DFT results

r2SCAN on r2SCAN+rVV10 geometries run on bare W(110), surface W atom (bonded to H and 10 W, and to Se of the adsorbate; 0.1 Å above the adsorbate-free surface's top heavy atom) beside reacted H2Se (split into Se (on W) and 2 × H (on W)), coverage 0.88 per nm² (remark: other products may be lower) finished: initial-state Bader charge of W (no core hole) = 0.25 e, Bader charge of W with the core hole (hole charge included) = -0.32 e